Simulation summary

crystal	system	method	remark	result
amorphous SiO2 with 4.1 OH/nm²	reaction O-[C4H12NSi]* + MoO2Br2 → O-MoOBr2(O[C4H12NSi])* at a full inhibitor layer of bis(dimethylamino)dimethylsilane (bound by SiMe2(NMe2)2 + H* → SiC4H12N* + C2H7N; 2.1 per nm²), cell footprint 1.45 nm², gas pressure set to 10 Pa	transition-state theory on rev-vdW-DF2//r2SCAN+rVV10	not checked against measurements; one patch of a glass that a learned potential made; the slab has a lower form; with estimated vibrations	decadic logarithm of the rate coefficient in s⁻¹ for reaction out of the adsorbed state at 400 °C -1.0
pristine W(110)	reaction [C5H14NSi]* + Ru(EtCp)2 → EtCp* + [C5H14NSi]Ru(EtCp)* (Ru(EtCp)2 = bis(ethylcyclopentadienyl)ruthenium) at a full inhibitor layer of (dimethylamino)trimethylsilane (bound by SiMe3(NMe2) → SiC5H14N* + ½ H2; 2.0 per nm²), cell footprint 1.48 nm², gas pressure set to 10 Pa	transition-state theory on rev-vdW-DF2//r2SCAN+rVV10	not checked against measurements; from a constrained structure, not a true saddle; with estimated vibrations	decadic logarithm of the rate coefficient in s⁻¹ for reaction out of the adsorbed state at 250 °C -36.0
amorphous Ta2O5 with 4.7 OH per nm²	reaction AcOH → OAc* + H* (by O-H scission; AcOH = acetic acid), 1.27 nm² cell, gas at 10 Pa	transition-state theory on HSE06-D3(BJ)//r2SCAN+rVV10	r2SCAN+rVV10 missed its lab check on sticking probabilities; one patch of a glass that a learned potential made; the slab has a lower form; with estimated vibrations	decadic logarithm of the rate coefficient in s⁻¹ for reaction out of the adsorbed state at 250 °C 8.4
amorphous Al2O3 with 7.2 OH per nm²	reaction O-H* + butanal → O-(butanal·H)*, 1.11 nm² cell, gas at 10 Pa	transition-state theory on ωB97M-V//r2SCAN+rVV10	r2SCAN+rVV10 missed its lab check on sticking probabilities; includes a surface proton's move; one patch of a glass that a learned potential made; other bonds change too; the slab has a lower form; with estimated vibrations	decadic logarithm of the rate coefficient in s⁻¹ for reaction out of the adsorbed state at 250 °C 0.8
pristine Mo(110)	reaction HfCp(OMe)3 → Hf(OMe)3* + C5H5* (HfCp(OMe)3 = (cyclopentadienyl)trimethoxohafnium), cell footprint 1.12 nm², gas pressure set to 10 Pa	transition-state theory on optB88-vdW//r2SCAN+rVV10	r2SCAN+rVV10 missed its lab check on sticking probabilities; from a constrained structure, not a true saddle; with estimated vibrations	decadic logarithm of the rate coefficient in s⁻¹ for reaction out of the adsorbed state at 250 °C 4.1
amorphous HfO2 with 6.7 OH/nm²	reaction O-H* + HfCp2Cl2 → O-Hf(C5H5)Cl2* + CpH (HfCp2Cl2 = dichlorobis(cyclopentadienyl)hafnium) at a full inhibitor layer of (dimethylamino)trimethylsilane (bound by SiMe3(NMe2) + H* → SiC3H9* + C2H7N; 2.5 per nm²), less one molecule per cell,, cell footprint 1.19 nm², gas pressure set to 10 Pa	transition-state theory on optB88-vdW//r2SCAN+rVV10	not checked against measurements; from a constrained structure, not a true saddle; one patch of a glass that a learned potential made; with estimated vibrations	decadic logarithm of the rate coefficient in s⁻¹ for reaction out of the adsorbed state at 250 °C -11.9
Si(100)-(2×1), with one H on each dimer atom	reaction BuPO3H2 → O2P(OH)Bu* + H* (by O-H scission, opening one of the surface's Si-Si bonds; BuPO3H2 = butylphosphonic acid), 1.18 nm² cell, gas at 10 Pa	transition-state theory on optB88-vdW//r2SCAN+rVV10	r2SCAN+rVV10 missed its lab check on sticking probabilities; a lower path may exist; with estimated vibrations	decadic logarithm of the rate coefficient in s⁻¹ for reaction out of the adsorbed state at 250 °C 1.6
amorphous TiO2 with 4.1 OH/nm²	reaction HfI4 → HfI3* + I*, cell footprint 1.46 nm², gas pressure set to 10 Pa	transition-state theory on rev-vdW-DF2//r2SCAN+rVV10	this method missed its lab check on sticking probabilities; one patch of a glass that a learned potential made; with estimated vibrations	decadic logarithm of the rate coefficient in s⁻¹ for reaction out of the adsorbed state at 250 °C 5.3
amorphous Si3N4 with 4.3 NH2 and 4.3 NH per 100 Å² of surface	reaction [C6H4N3]* + MoCl5 → Cl* + [C6H4N3]MoCl4 at a full inhibitor layer of benzotriazole (bound by benzotriazole + NH2* → C6H4N3* + NH3; 3.4 per nm²), less one molecule per cell,, cell footprint 1.16 nm², gas pressure set to 10 Pa	transition-state theory on optB88-vdW//r2SCAN+rVV10	not checked against measurements; its edge-sharing tetrahedra may be unusually reactive; one patch of a glass that a learned potential made; the slab has a lower form; with estimated vibrations	decadic logarithm of the rate coefficient in s⁻¹ for reaction out of the adsorbed state at 400 °C 5.4
pristine Ru(0001)	reaction Hf(NMe2)4 → Hf(NMe2)3* + NMe2* (Hf(NMe2)4 = tetrakis(dimethylamido)hafnium) at a full inhibitor layer of benzaldehyde (bound by benzaldehyde → C7H5O* + ½ H2; 2.5 per nm²), cell footprint 1.57 nm², gas pressure set to 10 Pa	transition-state theory on optB88-vdW//r2SCAN+rVV10	not checked against measurements; an unconfirmed saddle; the inhibitors move aside, over an unknown barrier; with estimated vibrations	decadic logarithm of the rate coefficient in s⁻¹ for reaction out of the adsorbed state at 250 °C -10.7
hydroxylated m-ZrO2(-111) with 4.5 × 10¹⁴ bridging OH/cm²	reaction RuCpEt(CO)2 → Ru(C5H5)Et(CO)* + CO (RuCpEt(CO)2 = dicarbonyl(cyclopentadienyl)(ethyl)ruthenium), cell footprint 1.33 nm², gas pressure set to 10 Pa	transition-state theory on rev-vdW-DF2//r2SCAN+rVV10	this method missed its lab check on sticking probabilities; with estimated vibrations	decadic logarithm of the rate coefficient in s⁻¹ for reaction out of the adsorbed state at 250 °C -4.3
pristine Pt(111)	reaction [C5H14NSi]* + Hf(NMe2)4 → NMe2* + [C5H14NSi]Hf(NMe2)3* (Hf(NMe2)4 = tetrakis(dimethylamido)hafnium) at a full inhibitor layer of (dimethylamino)trimethylsilane (bound by SiMe3(NMe2) → SiC5H14N* + ½ H2; 1.8 per nm²), cell footprint 1.67 nm², gas pressure set to 10 Pa	transition-state theory on optB88-vdW//r2SCAN+rVV10	not checked against measurements; with estimated vibrations	decadic logarithm of the rate coefficient in s⁻¹ for reaction out of the adsorbed state at 250 °C -6.3
amorphous MoO3 with 4.1 OH/nm² (model of the native oxide on Mo)	reaction MoCl5 → MoCl4* + Cl* at a full inhibitor layer of 3-hexyne (bound by hexyne + H* → C6H11*; 2.7 per nm²), less one molecule per cell,, cell footprint 1.46 nm², gas pressure set to 10 Pa	transition-state theory on HSE06-D3(BJ)//r2SCAN+rVV10	not checked against measurements; its electronic state is in doubt; one patch of a glass that a learned potential made; the top may be a constrained point on the way into the layer; with estimated vibrations	decadic logarithm of the rate coefficient in s⁻¹ for reaction out of the adsorbed state at 400 °C 10.8
Cu2O(100) with 5.6 bridging OH per nm² (a model of copper's native oxide)	reaction O-H* + Ru(tmm)(CO)3 → O-Ru(CO)3(tmm·H)* (Ru(tmm)(CO)3 = tricarbonyl(trimethylenemethane)ruthenium) at a full inhibitor layer of bis(dimethylamino)dimethylsilane (bound by SiMe2(NMe2)2 + H* → SiC4H12N* + C2H7N; 1.4 per nm²), less one molecule per cell,, 1.43 nm² cell, gas at 10 Pa	transition-state theory on optB88-vdW//r2SCAN+rVV10	not checked against measurements; with estimated vibrations	decadic logarithm of the rate coefficient in s⁻¹ for reaction out of the adsorbed state at 250 °C 5.5
chlorine-passivated Si0.5Ge0.5(100)-(2×1) surface with a single Cl on every dimer atom	reaction Ge2H6 → GeH2(GeH3)* + H*, cell footprint 1.22 nm², gas pressure set to 10 Pa	transition-state theory on optB88-vdW//r2SCAN+rVV10	r2SCAN+rVV10 missed its lab check on sticking probabilities; a lower, reacted state exists; one random arrangement of the alloy; with estimated vibrations	decadic logarithm of the rate coefficient in s⁻¹ for reaction out of the adsorbed state at 250 °C -2.8